orthorhombic La2Cu5Al5 in Pmmm, #47 | r²SCAN | nearest-neighbour Cu–Cu distance 2.56 Å | NN Cu–Al separation 2.57 Å | NN La–Cu separation 3.08 Å
BaLa3Mn4O10 in Cc | r2SCAN+U | NN Mn–O separation 1.93 Å | NN La–O separation 2.30 Å | NN Ba–O separation 2.60 Å
orthorhombic MoPt2GeSi2 in Pmc21, #26 | r²SCAN | NN Pt–Si separation 2.42 Å | NN Pt–Ge separation 2.46 Å | NN Mo–Si separation 2.54 Å
monoclinic Tl3LaY2Se6 in C2/m, #12 | r2SCAN+rVV10 | NN Y–Se separation 2.87 Å | NN La–Se separation 2.98 Å | NN Tl–Se separation 3.25 Å
rhombohedral CeEu3O6 in R-3, #148 | r²SCAN | NN Ce–O separation 2.25 Å | NN Eu–O separation 2.33 Å
cubic Sr4Rh7P6 in Im-3m, #229 | r²SCAN | NN Rh–P separation 2.47 Å | NN Sr–Rh separation 2.99 Å
hexagonal Fe3GaAs in P-6m2, #187 | r²SCAN | NN Fe–Ga separation 2.34 Å | nearest-neighbour Fe–Fe distance 2.44 Å | NN Fe–As separation 2.45 Å
Ga27As25N2 in R3m | r²SCAN | NN Ga–N separation 2.06 Å | NN Ga–As separation 2.42 Å
rhombohedral K3Y3US8 in R-3m, #166 | r2SCAN+rVV10 | NN U–S separation 2.72 Å | NN Y–S separation 2.75 Å | NN K–S separation 3.18 Å
CrNiRh2 in P4/mmm | r²SCAN | NN Cr–Rh separation 2.61 Å | NN Ni–Rh separation 2.61 Å
hexagonal Mg4IrPdGe2 in P-6m2, #187 | r²SCAN | NN Ir–Ge separation 2.50 Å | NN Pd–Ge separation 2.50 Å | nearest-neighbour Mg–Mg distance 2.79 Å | NN Mg–Ir separation 2.84 Å
monoclinic Y2Ru2Ge in C2/c, #15 | r²SCAN | nearest-neighbour Ru–Ru distance 2.48 Å | NN Ru–Ge separation 2.55 Å | NN Y–Ru separation 2.91 Å